Simulation summary

Task: estimate the r2SCAN meta-GGA result for In3HfO6 (R-3).
Answer: minimum principal-axis plasma energy ħω_p,min 2.24 eV, ratio of the second-largest to the largest principal plasma energy 0.98, fraction of incident solar radiation absorbed by a flat surface 73 %, daylight transmittance at a film thickness of 10 nm 90 %, −ε′/ε″ (633 nm) 0.00 and optical reflectivity at a wavelength of 633 nm 5 %

Task: estimate the r2SCAN meta-GGA result for LiCaO (P4/nmm).
Answer: minimum principal-axis plasma energy ħω_p,min 1.02 eV, ratio of the second-largest to the largest principal plasma energy 1, fraction of incident solar radiation absorbed by a flat surface 55 %, daylight transmittance at a film thickness of 10 nm 82 %, −ε′/ε″ (633 nm) 0.00 and optical reflectivity at a wavelength of 633 nm 38 %

Q: What does r²SCAN+rVV10 give for Ba2MgBi2F2 (P4/nmm)?
A: The minimum principal-axis plasma energy ħω_p,min is 0.01 eV, the ratio of the second-largest to the largest principal plasma energy is 1, the fraction of incident solar radiation absorbed by a flat surface is 58 %, the daylight transmittance at a film thickness of 200 nm is 25 %, the −ε′/ε″ (555 nm) is 0.00 and the optical reflectivity at a wavelength of 555 nm is 19 %.

Q: What does r²SCAN+rVV10 give for Li8Cu3HgGe4 (P-43m)?
A: The minimum principal-axis plasma energy ħω_p,min is 5.77 eV, the ratio of the second-largest to the largest principal plasma energy is 1, the fraction of incident solar radiation absorbed by a flat surface is 37 %, the daylight transmittance at a film thickness of 10 nm is 76 %, the −ε′/ε″ (633 nm) is 0.88 and the optical reflectivity at a wavelength of 633 nm is 46 %.

Task: estimate the r2SCAN meta-GGA result for Nb2ON2F (Cmmm).
Answer: minimum principal-axis plasma energy ħω_p,min 3.33 eV, ratio of the second-largest to the largest principal plasma energy 0.97, fraction of incident solar radiation absorbed by a flat surface 55 %, daylight transmittance at a film thickness of 10 nm 78 %, −ε′/ε″ (633 nm) 0.00 and optical reflectivity at a wavelength of 633 nm 11 %

Task: estimate the r2SCAN meta-GGA result for Mg2CoH6 (P63mc).
Answer: minimum principal-axis plasma energy ħω_p,min 2.77 eV, ratio of the second-largest to the largest principal plasma energy 1, fraction of incident solar radiation absorbed by a flat surface 62 %, daylight transmittance at a film thickness of 200 nm 1 %, −ε′/ε″ (555 nm) 0.00 and optical reflectivity at a wavelength of 555 nm 20 %

Q: What does r2SCAN meta-GGA give for Cs3Ge (P1) (wavelength: 555, thickness: 200)?
A: The minimum principal-axis plasma energy ħω_p,min is 1.45 eV, the ratio of the second-largest to the largest principal plasma energy is 0.84, the optical transmission window width above the lowest-energy plasmon is 0.00 eV, the optical reflectivity at a wavelength of 555 nm is 10 %, the −ε′/ε″ (555 nm) is 0.00 and the lightness index L* is 39.

Task: estimate the r2SCAN meta-GGA result for SrYHf2N4 (Imma).
Answer: minimum principal-axis plasma energy ħω_p,min 4.58 eV, ratio of the second-largest to the largest principal plasma energy 0.98, fraction of incident solar radiation absorbed by a flat surface 53 %, daylight transmittance at a film thickness of 10 nm 90 %, −ε′/ε″ (633 nm) 0.00 and optical reflectivity at a wavelength of 633 nm 3 %

Q: What does r2SCAN meta-GGA give for CaY3Te4 (Pm-3m)?
A: The minimum principal-axis plasma energy ħω_p,min is 4.99 eV, the ratio of the second-largest to the largest principal plasma energy is 1, the fraction of incident solar radiation absorbed by a flat surface is 49 %, the daylight transmittance at a film thickness of 200 nm is 13 %, the −ε′/ε″ (555 nm) is 0.00 and the optical reflectivity at a wavelength of 555 nm is 5 %.

Task: estimate the r2SCAN meta-GGA result for AlTi4Si2N8 (R3m).
Answer: minimum principal-axis plasma energy ħω_p,min 0.06 eV, ratio of the second-largest to the largest principal plasma energy 1, fraction of incident solar radiation absorbed by a flat surface 48 %, daylight transmittance at a film thickness of 200 nm 10 %, −ε′/ε″ (555 nm) 0.00 and optical reflectivity at a wavelength of 555 nm 8 %

Q: What does GGA-PBEsol give for Li16Cu5Al11 (F-43m) (wavelength: 633, thickness: 10)?
A: The minimum principal-axis plasma energy ħω_p,min is 5.92 eV, the ratio of the second-largest to the largest principal plasma energy is 1, the optical transmission window width above the lowest-energy plasmon is 0.00 eV, the optical reflectivity at a wavelength of 633 nm is 40 %, the −ε′/ε″ (633 nm) is 0.54 and the lightness index L* is 63.

Q: What does GGA-PBEsol give for BSb3N (P321) (wavelength: 633, thickness: 10)?
A: The minimum principal-axis plasma energy ħω_p,min is 0.05 eV, the ratio of the second-largest to the largest principal plasma energy is 1, the optical transmission window width above the lowest-energy plasmon is 0.00 eV, the optical reflectivity at a wavelength of 633 nm is 85 %, the −ε′/ε″ (633 nm) is 2.04 and the lightness index L* is 92.

Task: estimate the r2SCAN meta-GGA result for La2Y2O5 (R-3m).
Answer: minimum principal-axis plasma energy ħω_p,min 0.34 eV, ratio of the second-largest to the largest principal plasma energy 1, fraction of incident solar radiation absorbed by a flat surface 55 %, daylight transmittance at a film thickness of 10 nm 69 %, −ε′/ε″ (633 nm) 0.30 and optical reflectivity at a wavelength of 633 nm 51 %

Q: What does r²SCAN+rVV10 give for In3Se2S2 (R-3m)?
A: The minimum principal-axis plasma energy ħω_p,min is 1.13 eV, the ratio of the second-largest to the largest principal plasma energy is 1, the fraction of incident solar radiation absorbed by a flat surface is 63 %, the daylight transmittance at a film thickness of 200 nm is 8 %, the −ε′/ε″ (555 nm) is 0.00 and the optical reflectivity at a wavelength of 555 nm is 23 %.

Task: estimate the GGA-PBEsol result for CuZnSe2 (R3m) (wavelength: 633, thickness: 10).
Answer: minimum principal-axis plasma energy ħω_p,min 1.79 eV, ratio of the second-largest to the largest principal plasma energy 1, optical transmission window width above the lowest-energy plasmon 0.00 eV, optical reflectivity at a wavelength of 633 nm 19 %, −ε′/ε″ (633 nm) 0.00 and lightness index L* 37

Task: estimate the r2SCAN meta-GGA result for Lu5Zr2TiN8 (C2/m).
Answer: minimum principal-axis plasma energy ħω_p,min 5.16 eV, ratio of the second-largest to the largest principal plasma energy 1, fraction of incident solar radiation absorbed by a flat surface 49 %, daylight transmittance at a film thickness of 200 nm 10 %, −ε′/ε″ (555 nm) 0.00 and optical reflectivity at a wavelength of 555 nm 10 %